[r2SCAN+rVV10] Al5SbAs4 in Imm2: mean mass of the heavier carrier = 0.35 mₑ
[r2SCAN+rVV10] Ga3Al2SbAs4 in Cm, monoclinic: mean mass of the heavier carrier = 0.29 mₑ
[r2SCAN] GaSi2P in R3m: mean mass of the heavier carrier = 0.32 mₑ
[r2SCAN+rVV10] chalcopyrite ZnSiSb2: mean mass of the heavier carrier = 0.27 mₑ
[r2SCAN] GaSi3P in R3m, rhombohedral: mean mass of the heavier carrier = 0.38 mₑ
[r2SCAN+rVV10] rhombohedral GeSe in R3m: mean mass of the heavier carrier = 0.24 mₑ
[r2SCAN+rVV10] MgCuP in Pnma, orthorhombic: mean mass of the heavier carrier = 0.37 mₑ
[r2SCAN+rVV10] NaZn2GaTe4 in I-42m, tetragonal: mean mass of the heavier carrier = 0.69 mₑ
[r2SCAN] CaWO4 in I41/a: mean mass of the heavier carrier = 3.73 mₑ, ratio of the heavier carrier's mean mass to the lighter one's = 1.17
[r2SCAN+rVV10] strontium gallium tantalate (Sr2GaTaO6) in I4/m, tetragonal: mean mass of the heavier carrier = 1.84 mₑ, ratio of the heavier carrier's mean mass to the lighter one's = 1.20
[r2SCAN+rVV10] Cd4AsSe2Cl in Pm, monoclinic: mean mass of the heavier carrier = 0.45 mₑ
[r2SCAN+rVV10] Na2MgSn in P63/mmc: mean mass of the heavier carrier = 0.52 mₑ, contrast between the electrons' and the holes' directions = 6.7
[r2SCAN+rVV10] TlGeIBr2 in Cm: mean mass of the heavier carrier = 0.19 mₑ
[r2SCAN] galena (lead sulfide): mean mass of the heavier carrier = 0.20 mₑ
[r2SCAN+rVV10] vacancy-ordered double perovskite cesium hafnium iodide: mean mass of the heavier carrier = 1.22 mₑ, ratio of the heavier carrier's mean mass to the lighter one's = 1.10
[r2SCAN+rVV10] LiAgBr2 in I-42d: mean mass of the heavier carrier = 2.67 mₑ, ratio of the heavier carrier's mean mass to the lighter one's = 7.32
[r2SCAN+rVV10] Tl2MgHfSe4 in C2/c: mean mass of the heavier carrier = 0.82 mₑ
[r2SCAN+rVV10] InGaSe2 in R3m: mean mass of the heavier carrier = 0.33 mₑ
[r2SCAN+rVV10] Sr3In2As4 in C2/c, monoclinic: mean mass of the heavier carrier = 0.32 mₑ
[r2SCAN+rVV10] CsSnBr2Cl in Pmc21, orthorhombic: mean mass of the heavier carrier = 0.21 mₑ
[r2SCAN+rVV10] chalcopyrite cadmium silicon phosphide: mean mass of the heavier carrier = 0.44 mₑ